First-principles data

PBE run on HScO2 (space group Pa-3), using the HInO2 cell parameters finished: hole mass (harmonic mean over directions) = 1.003 m_e
r2SCAN run on In2AlSb3 (space group P3m1) finished: bulk modulus = 47 GPa
HSE06@PBE run on LiBiPb2O6 (space group R3), ε_biax = -1.5% in the (0001) plane, all other strains zero finished: computed smallest direct gap = 2.179 eV
vdW-DF-cx run on WReS4 (space group P21/m), at 6 GPa finished: volume = 16 Å³/atom
PBEsol run on Cs2PdF6 (space group Fm-3m) finished: density = 4.519 g/cm³, mean distance to the nearest neighbour = 2.200 Å, lattice constant a = 8.940 Å, mean distance from the F site to its first shell of neighbours = 1.921 Å; vs measured: a = 9 Å (cubic, X-ray powder diffraction)
PBE run on TiMoN2 (space group P-6m2), +1.6% biaxial strain in the (0001) plane finished: lattice constant a = 2.912 Å, lattice constant c = 5.546 Å, density = 7.004 g/cm³, mean distance to the nearest neighbour = 2.170 Å, shortest distance from Mo to its first shell of neighbours = 2.161 Å, longest distance from Mo to its first shell of neighbours = 2.161 Å
EAM (force field) run on TiAl (space group P-6m2), -0.8% biaxial strain in the (11-20) plane finished: energy relative to the unstrained cell = 0.817 meV/atom, mean in-plane stress, positive in tension = -0.935 GPa
PET-OMAD-S (machine-learned potential) run on InYAl2N4 (space group Pmm2) finished: volume = 13 Å³/atom